PBE+D3(BJ) run on monoclinic indium monoselenide finished: atomic volume = 26 Å3/atom